Calculated properties

## gaseous Rh(MeCp)(CO)⁺, cation of: carbonyl(methylcyclopentadienyl)rhodium
ωB97M-V//ωB97X-D3(BJ) results
ground-state spin multiplicity: 2

## gaseous MoOS⁻, anion of: oxosulfidomolybdenum
ωB97M-V//ωB97X-D3(BJ) results
ground-state spin multiplicity: 4

## gaseous Pd(allyl)(hfac), hfac: hexafluoroacetylacetonato
ωB97M-V//PBE0-D3(BJ) results
ground-state spin multiplicity: 1

## gaseous BiH2⁺, cation of: bismuth dihydride
ωB97M-V//ωB97X-D3(BJ) results
ground-state spin multiplicity: 1

## gaseous Zr(OtBu)⁺, cation of: (tert-butoxo)zirconium
ωB97M-V//ωB97X-D3(BJ) results
ground-state spin multiplicity: 3

## gaseous Ga(iPr-amd), iPr-amd: N,N'-diisopropylacetamidinato
ωB97M-V//PBE0-D3(BJ) results
ground-state spin multiplicity: 1

## gaseous As(CF3), name: (trifluoromethyl)arsenic
ωB97M-V//ωB97X-D3(BJ) results
ground-state spin multiplicity: 3

## gaseous IrH2F2, name: difluorodihydridoiridium
ωB97M-V//ωB97X-D3(BJ) results
ground-state spin multiplicity: 2

## gaseous RhCp(CO)(PH3)
ωB97M-V//PBE0-D3(BJ) results
ground-state spin multiplicity: 1

## gaseous SnH2I⁺, cation of: dihydridoiodotin
ωB97M-V//ωB97X-D3(BJ) results
ground-state spin multiplicity: 1

## gaseous CH2NH2⁻, anion of: aminomethyl radical
ωB97M-V//ωB97X-D3(BJ) results
remark: the ion is at best metastable
ground-state spin multiplicity: 1

## gaseous RhHCl2
ωB97M-V//PBE0-D3(BJ) results
remark: a ground state's spin is unsure
ground-state spin multiplicity: 3

## gaseous SiCl2(NHtBu)⁺, cation of: (tert-butylamido)dichlorosilicon
ωB97M-V//ωB97X-D3(BJ) results
ground-state spin multiplicity: 1

## gaseous Si(SiCl3)Cl, name: chloro(trichlorosilyl)silicon
ωB97M-V//ωB97X-D3(BJ) results
ground-state spin multiplicity: 1

## gaseous RhMeF2⁻, anion of: difluoro(methyl)rhodium
ωB97M-V//ωB97X-D3(BJ) results
ground-state spin multiplicity: 2

## gaseous Al(CH3NCH2)(N(CH3)2)2
ωB97M-V//ωB97X-D3(BJ) results
ground-state spin multiplicity: 2

## gaseous ReH3⁺, cation of: rhenium trihydride
ωB97M-V//ωB97X-D3(BJ) results
ground-state spin multiplicity: 4

## gaseous Hf(NH3)⁺, cation of: amminehafnium
ωB97M-V//ωB97X-D3(BJ) results
ground-state spin multiplicity: 2

## gaseous RuF3⁻, anion of: ruthenium trifluoride
ωB97M-V//ωB97X-D3(BJ) results
ground-state spin multiplicity: 5

## gaseous AlH(NHMe)⁺, cation of: hydrido(methylamido)aluminium
ωB97M-V//ωB97X-D3(BJ) results
ground-state spin multiplicity: 1

## gaseous NbMe3, name: trimethylniobium
ωB97M-V//ωB97X-D3(BJ) results
ground-state spin multiplicity: 3

## gaseous ReI2⁻, anion of: rhenium diiodide
ωB97M-V//ωB97X-D3(BJ) results
ground-state spin multiplicity: 5

## gaseous WH⁺, cation of: tungsten monohydride
ωB97M-V//ωB97X-D3(BJ) results
ground-state spin multiplicity: 5

## gaseous P(vinyl), name: vinylphosphorus
ωB97M-V//ωB97X-D3(BJ) results
ground-state spin multiplicity: 1

## gaseous GeCl2(NEtMe)⁺, cation of: dichloro(ethylmethylamido)germanium
ωB97M-V//ωB97X-D3(BJ) results
remark: the ion is at best metastable
ground-state spin multiplicity: 1

## gaseous Nb(OMe)3, name: trimethoxoniobium
ωB97M-V//ωB97X-D3(BJ) results
ground-state spin multiplicity: 1

## gaseous Fe(O2CH)⁻, anion of: (formato)iron
ωB97M-V//ωB97X-D3(BJ) results
ground-state spin multiplicity: 5

## gaseous MoCp(OH)⁻, anion of: (cyclopentadienyl)(hydroxo)molybdenum
ωB97M-V//ωB97X-D3(BJ) results
ground-state spin multiplicity: 2

## gaseous ReO2(OH), name: hydroxodioxorhenium
ωB97M-V//ωB97X-D3(BJ) results
ground-state spin multiplicity: 1

## gaseous HfEtCl2⁻, anion of: dichloro(ethyl)hafnium
ωB97M-V//ωB97X-D3(BJ) results
ground-state spin multiplicity: 1

## gaseous Mo(NtBu)Cl⁻, anion of: (tert-butylimido)chloromolybdenum
ωB97M-V//ωB97X-D3(BJ) results
ground-state spin multiplicity: 3

## gaseous TiF(NH3)⁻, anion of: amminefluorotitanium
ωB97M-V//ωB97X-D3(BJ) results
ground-state spin multiplicity: 3